Simulation summary

PET-MAD-S 1.6 (machine-learned potential) run on Hf2PbC (space group P63/mmc, hexagonal), under biaxial strain of +0.75% in the (0001) plane finished: energy relative to the unstrained cell = 1.549 meV/atom, mean in-plane stress, positive in tension = 1.833 GPa
r²SCAN run on ordered Ga1.5In0.5S3 (space group R3, rhombohedral) finished: energy of formation = -0.7 eV per atom
rVV10 run on Sn2S2SeTe (space group P3m1), +0.5% uniaxial strain along [1-100] finished: lowest optical phonon at the zone centre (negative if imaginary) = 24.40 cm⁻¹
Stillinger-Weber (force field) run on Zn3SeTe2 (space group Cc) finished: bulk modulus = 69 GPa
PBEsol run on FeB4 (space group Immm, orthorhombic) finished: lowest optical phonon at the zone centre (negative if imaginary) = 405.4 cm⁻¹
r²SCAN run on BaSrLa4Mg2O10 (space group I422) finished: lowest optical phonon at the zone centre (negative if imaginary) = 33.34 cm⁻¹, mean electronic relative permittivity = 4.160, long-wavelength refractive index (mean over directions) = 2.039, birefringence (extraordinary less ordinary index) = -0.095
LDA run on Ag2SnSb (space group R-3m) (remark: doubtful: it includes the strain energy of another functional's geometry) finished: energy of formation = 0.2 eV per atom
PET-OMAD-S (machine-learned potential) run on Ga3Al5As8 (space group R3m) finished: mean lattice thermal conductivity at 300 K = 28.00 W/(m K), lattice thermal conductivity across the c axis at 300 K = 31.22 W/(m K), lattice thermal conductivity along the c axis at 300 K = 21.57 W/(m K), mean lattice thermal conductivity at 300 K with a single isotope of each element = 28.23 W/(m K)
PET-OMAD-S (machine-learned potential) run on BeSnP2 (space group I-42d, tetragonal) finished: bulk modulus = 76 GPa
r²SCAN run on Ti3InB (space group Pm-3m) finished: density = 5.557 g/cm³, mean distance to the nearest neighbour = 2.337 Å, lattice constant a = 4.317 Å, mean distance from the In site to its 12 nearest neighbours = 3.053 Å
r²SCAN run on ordered Sn2ZnS1.5Se1.5 (space group P3m1, trigonal), at the lattice parameters of Hg4Zn2S3Se3 finished: mean distance to the nearest neighbour = 2.504 Å, mean distance from the Sn site to its 4 nearest neighbours = 2.671 Å
MACE-MPA-0 (machine-learned potential) run on Ga3AlAsSb3 (space group Cm) finished: shear modulus (Hill average) = 26.51 GPa, Young's modulus (Hill average) = 67.77 GPa, Poisson's ratio (Hill average) = 0.278, Vickers hardness (empirical estimate) = 4.003 GPa, longitudinal speed of sound in a polycrystal = 4.164 km/s, transverse speed of sound in a polycrystal = 2.308 km/s
PET-OMat-S+D3(BJ) (machine-learned potential) run on ordered Sn0.2Si0.8C (space group R3m, rhombohedral) finished: shear modulus (Hill average) = 156.9 GPa, Young's modulus (Hill average) = 368.5 GPa, elastic constant C11 = 412.1 GPa, elastic constant C12 = 81.49 GPa, elastic constant C13 = 54.43 GPa, elastic constant C33 = 493.7 GPa
HSE06 run on Mg2La2Pd (space group I4/mmm, tetragonal), at the lattice parameters of Mg2Sc2Pd finished: lowest optical phonon at the zone centre (negative if imaginary) = 62.89 cm⁻¹
TPSS run on Mg2Pd (space group I4/mcm, tetragonal) finished: volume = 19 Å³ per atom
r²SCAN run on LiPdAu6 (space group I4/mmm, tetragonal) (remark: without LO-TO splitting) finished: top optical phonon = 333 cm⁻¹
PBEsol run on Ba2ScTaO6 (space group I4/m, tetragonal), at the lattice parameters of Sr2ScTaO6 finished: mean electronic relative permittivity = 5.040, long-wavelength refractive index (mean over directions) = 2.245, birefringence (extraordinary less ordinary index) = -0.011
r²SCAN run on B2AsSb (space group P-4m2, tetragonal), +3% shear, axes [100] and [001] finished: energy relative to the unstrained cell = 5.602 meV/atom, shear stress = 3.768 GPa
PET-OMAD-S (machine-learned potential) run on CaPdBi (space group F-43m, cubic) finished: bulk modulus = 59 GPa
LDA run on BaHfSiO5 (space group C2/c, monoclinic) finished: volume = 14 Å³ per atom
PBEsol run on GeS2 (space group P3121, trigonal), under biaxial strain of -1.5% in the (0001) plane finished: calculated band gap = 1.6 eV [experiment: unstrained GeS2 (amorphous): optical gap = 3.07 eV]
rev-vdW-DF2 run on ordered InSe0.5S0.5 (space group Cm, monoclinic), uniaxial strain ∥ [010]: -2% finished: calculated smallest direct gap = 1.353 eV
r2SCAN+D3(BJ) run on TiPtS2Se2 (space group P-3m1, trigonal), at 1.5 GPa finished: lowest optical phonon at the zone centre (negative if imaginary) = 39.58 cm⁻¹
MACE-MPA-0 (machine-learned potential) run on NbZrMo4 (space group F-43m) finished: shear modulus (Hill average) = 69.93 GPa, Young's modulus (Hill average) = 187.2 GPa, elastic constant C11 = 260.4 GPa, elastic constant C12 = 159.7 GPa, elastic constant C44 = 87.15 GPa, Poisson's ratio (Hill average) = 0.339